Simulation summary

Task: estimate the PBEsol result for a (11-20)-oriented film of N1 Ta1 (~9 Å thick, outermost Ta replaced by V).
Answer: density of states within about 0.2 eV of the Fermi level 0.349 states/eV per atom and spin polarisation near the Fermi level 1.96 %

Q: What does PBE give for the (11-20) surface of TaWN2 in P-6m2 (7.3 Å film)?
A: The density of states within about 0.2 eV of the Fermi level is 0.461 states/eV per atom.

Task: estimate the PBE result for the (010) surface of C54 TiSi2 in Fddd (6.2 Å film).
Answer: density of states within about 0.2 eV of the Fermi level 0.627 states/eV per atom

Q: What does r2SCAN give for a hexagonal Ag1 Ni1(11-20) slab in #187 (4.0 Å thin film) (remark: doubtful)?
A: The density of states within about 0.2 eV of the Fermi level is 0.827 states/eV per atom and the largest spin moment on one atom is 0.842 μB.

Task: estimate the PBEsol result for a monoclinic Fe6 Mn1(001) slab in #12 (7.2 Å thin film) (remark: doubtful).
Answer: density of states within about 0.2 eV of the Fermi level 2.124 states/eV per atom

Task: estimate the PBEsol result for the (11-20) surface of IrPd in R-3m (5.4 Å film).
Answer: density of states within about 0.2 eV of the Fermi level 1.615 states/eV per atom

Q: What does PBE give for rhombohedral Rh1 Ru1 in #166?
A: The density of states within about 0.2 eV of the Fermi level is 0.986 states/eV per atom and the mean Fermi velocity is 6.241 10⁵ m/s.

Q: What does LDA give for orthorhombic O4 Ta1 Ti1 in #65?
A: The density of states within about 0.2 eV of the Fermi level is 0.652 states/eV per atom and the largest spin moment on one atom is 0.000 μB.

Task: estimate the PBE result for an Au(110) slab (11.4 Å thin film).
Answer: density of states within about 0.2 eV of the Fermi level 0.350 states/eV per atom

Task: estimate the revPBE result for an orthorhombic ordered Zr0.5Ti0.5N(100) slab in #59 (9.3 Å thin film).
Answer: density of states within about 0.2 eV of the Fermi level 0.437 states/eV per atom

Task: estimate the PBE result for the (001) surface of Hf3C2N in Immm (14.6 Å film).
Answer: density of states within about 0.2 eV of the Fermi level 0.352 states/eV per atom

Task: estimate the revPBE+D3(BJ) result for a (010)-oriented film of Ga3 Sn1 (thickness: approx. 8 Å, indexing: ordered cell, substitution: Pb for outermost Sn).
Answer: density of states within about 0.2 eV of the Fermi level 0.247 states/eV per atom

Task: estimate the r²SCAN+D3(BJ) result for TiSTe in P3m1.
Answer: density of states within about 0.2 eV of the Fermi level 0.308 states/eV per atom and mean Fermi velocity 2.820 10⁵ m/s

Q: What does r2SCAN give for a (110)-oriented film of Ni1 W1 (~9 Å thick, outermost W replaced by Pt)?
A: The density of states within about 0.2 eV of the Fermi level is 0.937 states/eV per atom.

Q: What does PBEsol give for the (010) surface of Pt2GeSi in Pmc21 (6.0 Å film)?
A: The density of states within about 0.2 eV of the Fermi level is 0.538 states/eV per atom.

Q: What does PBEsol give for a rhombohedral Au1 Pt1(10-10) slab in #166 (6.6 Å thin film) (remark: doubtful)?
A: The density of states within about 0.2 eV of the Fermi level is 0.882 states/eV per atom.